First-principles data

When the (010) CsPdBr<sub>3</sub> surface [C2/m, No. 12] (10.7 Å slab) is calculated with mBEEF, the E<sub>vac</sub> − E<sub>CBM</sub> is 4.70 eV. When the (100) MgCdZnTe<sub>3</sub> surface [Imm2, No. 44] (8.9 Å slab) is calculated with DFT (LDA), the E<sub>vac</sub> − E<sub>CBM</sub> is 3.99 eV. We ran DFT (r2SCAN) on the (010) AgZnGaSe<sub>3</sub> surface [Cm, No. 8] (10.0 Å slab) and found that its E<sub>vac</sub> − E<sub>CBM</sub> is 4.03 eV. When an atomically thin sheet of Li<sub>2</sub>SeI<sub>6</sub> [R-3, No. 148] (1L) is calculated with HSE06+D3, the E<sub>vac</sub> − E<sub>CBM</sub> is 4.32 eV. We ran r²SCAN+D4 on an atomically thin sheet of MgAl<sub>2</sub>Se<sub>4</sub> [R-3m, No. 166] (layer count 2) and found that its E<sub>vac</sub> − E<sub>CBM</sub> is 3.30 eV. When the (001) AgGaOS surface [P2<sub>1</sub>/c, No. 14] (11.6 Å slab) is calculated with DFT (PBEsol), the E<sub>vac</sub> − E<sub>CBM</sub> is 4.58 eV. When the (110) pyrite sodium hyperoxide surface (7.7 Å slab) is calculated with hybrid DFT (HSE06), the E<sub>vac</sub> − E<sub>CBM</sub> is 2.67 eV. When the (10-10) surface of GaAl2N3 [P31m] (14.1 Å film) is calculated with DFT (PBEsol), the E<sub>vac</sub> − E<sub>CBM</sub> is 3.23 eV.